DFT results

Formula & Symmetry & Case & Theory & Remark & Configurational energy relative to the ordered P3m1 structure containing 20% unlike pairs [meV per atom] \\
\hline
ordered CdS0.25Se0.25Te0.5 & P3m1 & P3m1 order with 30% unlike pairs & DFT-LDA & doubtful: it includes the strain energy of another functional's geometry & 1.346 \\